compound, space group, case, functional, result
lutetium pyrosilicate (Lu2Si2O7), C2/m, "+3% (001) biaxial strain, out-of-plane dimension fixed", SevenNet-l3i5 (machine-learned potential), total energy per atom referenced to zero strain 23.38 meV per atom; average in-plane stress (σxx + σyy)/2 (tensile > 0) 9.209 GPa
CrOsO6 (chromium osmium oxide), P4/mbm, under biaxial strain of +1% in the (001) plane, r2SCAN, total energy per atom referenced to zero strain 1.740 meV per atom; average in-plane stress (σxx + σyy)/2 (tensile > 0) 2.618 GPa
TiTaNbCo9, Amm2, -4.5% uniaxial strain along [001], PBE, total energy per atom referenced to zero strain 18.77 meV per atom; σ_uniaxial (tensile > 0) -16.50 GPa
CuGaSSe, Pmm2, under biaxial strain of +2% in the (001) plane, PET-OMAD-S+D3(BJ) (machine-learned potential), total energy per atom referenced to zero strain 3.978 meV per atom; average in-plane stress (σxx + σyy)/2 (tensile > 0) 1.585 GPa
CaCu5-type LaCo5, P6/mmm, -2% biaxial strain in the (0001) plane, SevenNet-l3i5 (machine-learned potential), total energy per atom referenced to zero strain 6.031 meV per atom; average in-plane stress (σxx + σyy)/2 (tensile > 0) -3.417 GPa
In2Al2N3As, Pm, [100]–[010] shear strain: +1.12%, PET-MAD-S 1.6 (machine-learned potential), total energy per atom referenced to zero strain 0.329 meV per atom; shearing stress (τ) 0.597 GPa
CdHgZn2Se4 (cadmium mercury zinc selenide), P3m1, under biaxial strain of +1% in the (11-20) plane, RPBE, total energy per atom referenced to zero strain 1.134 meV per atom; average in-plane stress (σxx + σyy)/2 (tensile > 0) 0.658 GPa
HfWN2 (hafnium tungsten nitride), P-6, "+2.25% (0001) biaxial strain, out-of-plane dimension fixed", PET-MAD-S 1.6 (machine-learned potential), total energy per atom referenced to zero strain 22.94 meV per atom; average in-plane stress (σxx + σyy)/2 (tensile > 0) 13.60 GPa
Hf3TiCN3, P4mm, "+2% biaxial strain in the (110) plane, other dimensions held", MACE-MPA-0 (machine-learned potential), total energy per atom referenced to zero strain 18.04 meV per atom; average in-plane stress (σxx + σyy)/2 (tensile > 0) 11.95 GPa
AlInN2 (aluminum indium nitride), R-3m, uniaxially strained by +0.75% along [0001], PBE, total energy per atom referenced to zero strain 0.785 meV per atom; σ_uniaxial (tensile > 0) 3.100 GPa
Mn3Co3Sn2, P-4m2, -1.6% biaxial strain in the (001) plane, MACE-MPA-0 (machine-learned potential), total energy per atom referenced to zero strain 4.130 meV per atom; average in-plane stress (σxx + σyy)/2 (tensile > 0) -3.075 GPa
BaPbTi2O6 (barium lead titanium oxide), Pmm2, [001]–[010] shear strain: +1.5%, PBEsol, total energy per atom referenced to zero strain 0.721 meV per atom; shearing stress (τ) 1.227 GPa